Sc2InAlO6 (space group R3) | PBE (remark: doubtful) | hole mass (harmonic mean over directions): 1.871 m_e
AlGa2ScO6 (space group R3, No. 146) | PBE | hole mass (harmonic mean over directions): 2.140 m_e | shear modulus (Hill average): 89.24 GPa | Young's modulus (Hill average): 232.1 GPa | elastic constant C11: 343.2 GPa | elastic constant C12: 155.2 GPa
scandium niobate (space group P-4m2, No. 115) | PBE | hole mass (harmonic mean over directions): 1.429 m_e
27R-silicon carbide, +1% equibiaxial strain in (0001) | PBEsol | hole mass (harmonic mean over directions): 0.617 m_e | energy relative to the unstrained cell: 3.724 meV/atom | mean in-plane stress, positive in tension: 5.733 GPa [experiment: unstrained SiC (6H, P63mc): hole mass = 1 m_e]